Within r²SCAN, an O atom (bonded to 1 In, 1 Ga and 2 Zn; to 1 Ga and 2 Zn without the defect; 2.93 Å from the defect) at interstitial H (charge -1; as H on metal; nearest metals Ga at 1.5 Å, Ga at 3.6 Å, Ga at 3.6 Å and Zn at 3.9 Å) in amorphous InGaZnO4 of low density (4.75 g/cm³) (remark: not checked against measurements; a learned potential made the glass; usually not the lowest form at this charge; without the cell's charged background, about 0.2 eV higher per unit of positive charge; with the core hole its sign may differ) is found to have a ΔE<sub>B</sub>(O 1s, initial state) with respect to the pristine-film O average of -0.29 eV and an initial-state O 1s core-level shift (CLS) from the same atom's binding energy in the pristine structure of -0.27 eV.